Q: What does HSE06 with spin–orbit coupling give for holes in CaMg2As2 (P-3m1)?
A: The (PF/τ)_max (300 K, abs(S) ≥ 100 μV/K) is 3.8 ×10¹⁰ W/(m K² s) and the (PF/τ)_max (600 K, abs(S) ≥ 100 μV/K) is 15 ×10¹⁰ W/(m K² s).

Q: What does HSE06 with spin–orbit coupling give for p-type conduction in Sn7Ti3O20 (No. 65)?
A: The peak thermoelectric power factor per relaxation time at room temperature is 3.7 ×10¹⁰ W/(m K² s), the peak thermoelectric power factor per relaxation time at 600 K is 11 ×10¹⁰ W/(m K² s) and the peak thermoelectric power factor per relaxation time at 900 K is 17 ×10¹⁰ W/(m K² s).

Q: What does r2SCAN with spin–orbit coupling give for electrons in the conduction band of TaCuSrS4 (No. 11)?
A: The peak thermoelectric power factor per relaxation time at room temperature is 15 ×10¹⁰ W/(m K² s), the peak thermoelectric power factor per relaxation time at 600 K is 19 ×10¹⁰ W/(m K² s) and the peak thermoelectric power factor per relaxation time at 900 K is 19 ×10¹⁰ W/(m K² s).

Task: estimate the r2SCAN with spin–orbit coupling result for electrons in the conduction band of SnBa2SbAs (No. 11) (remark: The undoped crystal's own electrons and holes change the coefficient by 10 μV/K or more up to 10¹⁸ per cm³ at 300 K, up to 10¹⁹ at 600 K and up to 10¹⁹ at 900 K, and the second set's often at heavier doping and lower temperature too. Those values hang on the gap, and on giving electrons and holes the same relaxation time. r2SCAN usually makes a gap too narrow. HSE06 gives these bands a gap of 0.28 eV).
Answer: peak thermoelectric power factor per relaxation time at room temperature 3.2 ×10¹⁰ W/(m K² s), peak thermoelectric power factor per relaxation time at 600 K 11 ×10¹⁰ W/(m K² s) and peak thermoelectric power factor per relaxation time at 900 K 20 ×10¹⁰ W/(m K² s)